Within transition-state theory on r²SCAN+rVV10, the reaction O-H* + Ru(chd)(CO)3 → O-Ru(CO)3(chd·H)* (Ru(chd)(CO)3 = tricarbonyl(1,3-cyclohexadiene)ruthenium) at a full inhibitor layer of bis(dimethylamino)dimethylsilane (bound by SiMe2(NMe2)2 + H* → SiC4H12N* + C2H7N; 2.1 per nm²), less one molecule per cell, on amorphous SiO₂ film surface with an areal OH density of 4.1/nm² (supercell area 1.45 nm², p_gas = 10 Pa) (remark: not checked against measurements; an unconfirmed saddle; one patch of a glass that a learned potential made; the product can fall back, so it assumes a further step that takes 1 s; the reference layer relaxed to a lower form; the slab has a lower form; with estimated vibrations) is found to have a common logarithm of the net per-site reaction rate in s⁻¹ at 150 °C, competition from other reactions ignored of -14.6, a common logarithm of the net per-site reaction rate in s⁻¹ at 250 °C, competition from other reactions ignored of -14.8 and a common logarithm of the net per-site reaction rate in s⁻¹ at 350 °C, competition from other reactions ignored of -14.9.

Within transition-state theory on ωB97M-V//r²SCAN+rVV10, the reaction [C5H7O2]* + Hf(MeCp)2Me2 → Me* + [C5H7O2]Hf(MeCp)2Me (Hf(MeCp)2Me2 = dimethylbis(methylcyclopentadienyl)hafnium) at a full inhibitor layer of acetylacetone (enol) (bound by Hacac + NH2* → C5H7O2* + NH3; 3.4 per nm²), less one molecule per cell, on amorphous Si₃N₄ film surface with NH₂ and NH site densities of 4.3 and 4.3 nm⁻², respectively (supercell area 1.16 nm², p_gas = 10 Pa) (remark: not checked against measurements; from a constrained structure, not a true saddle; its edge-sharing tetrahedra may be unusually reactive; one patch of a glass that a learned potential made; the final products' energy is unknown; the slab has a lower form; with estimated vibrations) is found to have a common logarithm of the net per-site reaction rate in s⁻¹ at 150 °C, competition from other reactions ignored of -42.3, a common logarithm of the net per-site reaction rate in s⁻¹ at 250 °C, competition from other reactions ignored of -34.8 and a common logarithm of the net per-site reaction rate in s⁻¹ at 350 °C, competition from other reactions ignored of -29.7.

The reaction O-[C3H7Cl2Si]* + MoO2Cl2 → O-MoOCl2(O[C3H7Cl2Si])* at a full inhibitor layer of trichloro(propyl)silane (bound by Si(nPr)Cl3 + H* → SiC3H7Cl2* + HCl; 2.7 per nm²), less one molecule per cell, on amorphous Al₂O₃ film surface with an areal OH density of 7.2/nm² (supercell area 1.11 nm², p_gas = 10 Pa) was studied in transition-state theory on HSE06-D3(BJ)//r²SCAN+rVV10 (remark: not checked against measurements; from a constrained structure, not a true saddle; one patch of a glass that a learned potential made; the product can fall back, so it assumes a further step that takes 1 s; the slab has a lower form; with estimated vibrations), where its common logarithm of the net per-site reaction rate in s⁻¹ at 250 °C, competition from other reactions ignored equals -4.3, its common logarithm of the net per-site reaction rate in s⁻¹ at 400 °C, competition from other reactions ignored equals -6.6 and its common logarithm of the net per-site reaction rate in s⁻¹ at 550 °C, competition from other reactions ignored equals -8.0.

The reaction EtSH → SEt* + H* (by S-H scission; EtSH = ethanethiol) on amorphous HfO₂ film surface with an areal OH density of 6.7/nm² (supercell area 1.19 nm², p_gas = 10 Pa) was studied in transition-state theory on optB88-vdW//r²SCAN+rVV10 (remark: r2SCAN+rVV10 missed its lab check on sticking probabilities; one patch of a glass that a learned potential made; other bonds change too; the product can fall back, so it assumes a further step that takes 1 s; with estimated vibrations), where its common logarithm of the net per-site reaction rate in s⁻¹ at 150 °C, competition from other reactions ignored equals -4.3, its common logarithm of the net per-site reaction rate in s⁻¹ at 250 °C, competition from other reactions ignored equals -6.0, its common logarithm of the net per-site reaction rate in s⁻¹ at 350 °C, competition from other reactions ignored equals -7.2 and its common logarithm of the net per-site reaction rate in s⁻¹ at 450 °C, competition from other reactions ignored equals -8.0.

Within transition-state theory on rev-vdW-DF2//r²SCAN+rVV10, the reaction MoCl5 → MoCl4* + Cl* at a full inhibitor layer of aniline (bound by aniline → C6H6N* + ½ H2; 2.0 per nm²), less one molecule per cell, on bare W(110) (1.48 nm² cell, gas at 10 Pa) (remark: not checked against measurements; the product can fall back, so it assumes a further step that takes 1 s; with estimated vibrations) is found to have a common logarithm of the net per-site reaction rate in s⁻¹ at 250 °C, competition from other reactions ignored of 1.8, a common logarithm of the net per-site reaction rate in s⁻¹ at 400 °C, competition from other reactions ignored of 1.6 and a common logarithm of the net per-site reaction rate in s⁻¹ at 550 °C, competition from other reactions ignored of 1.5.

Within transition-state theory on optB88-vdW//r²SCAN+rVV10, the reaction Ru(EtCp)2 → C14H17Ru* + H* (by C-H scission; Ru(EtCp)2 = bis(ethylcyclopentadienyl)ruthenium) at a full inhibitor layer of methanethiol (bound by MeSH → CH3S* + ½ H2; 6.3 per nm²), less one molecule per cell, on clean ruthenium (0001) surface (supercell area 1.57 nm², p_gas = 10 Pa) (remark: not checked against measurements; assumes that the H is carried off; with estimated vibrations) is found to have a common logarithm of the net per-site reaction rate in s⁻¹ at 150 °C, competition from other reactions ignored of -3.9, a common logarithm of the net per-site reaction rate in s⁻¹ at 250 °C, competition from other reactions ignored of -3.5 and a common logarithm of the net per-site reaction rate in s⁻¹ at 350 °C, competition from other reactions ignored of -3.1.

Within transition-state theory on rev-vdW-DF2//r²SCAN+rVV10, the reaction O-H* + Ru(tmm)(CO)3 → O-Ru(CO)3(tmm·H)* (Ru(tmm)(CO)3 = tricarbonyl(trimethylenemethane)ruthenium) on amorphous TiO₂ film surface with an areal OH density of 4.1/nm² (supercell area 1.46 nm², p_gas = 10 Pa) (remark: this method missed its lab check on sticking probabilities; one patch of a glass that a learned potential made; the product can fall back, so it assumes a further step that takes 1 s) is found to have a common logarithm of the net per-site reaction rate in s⁻¹ at 150 °C, competition from other reactions ignored of -5.7, a common logarithm of the net per-site reaction rate in s⁻¹ at 250 °C, competition from other reactions ignored of -5.3, a common logarithm of the net per-site reaction rate in s⁻¹ at 350 °C, competition from other reactions ignored of -6.6 and a common logarithm of the net per-site reaction rate in s⁻¹ at 450 °C, competition from other reactions ignored of -7.6.

Within transition-state theory on HSE06-D3(BJ)//r²SCAN+rVV10, the reaction O-[C6H11]* + HfCl4 → O-HfCl3* + [C6H11]Cl at a full inhibitor layer of 3-hexyne (bound by hexyne + H* → C6H11*; 2.8 per nm²), less one molecule per cell, on Cu₂O(100) surface bearing 5.6 bridging OH groups per nm², representing the native oxide of copper (supercell area 1.43 nm², p_gas = 10 Pa) (remark: not checked against measurements; a higher saddle may lie on the way; a surface atom is drawn up, over an unknown barrier; an unconfirmed saddle; other bonds change too; with estimated vibrations) is found to have a common logarithm of the net per-site reaction rate in s⁻¹ at 150 °C, competition from other reactions ignored of -32.1, a common logarithm of the net per-site reaction rate in s⁻¹ at 250 °C, competition from other reactions ignored of -24.8 and a common logarithm of the net per-site reaction rate in s⁻¹ at 350 °C, competition from other reactions ignored of -20.8.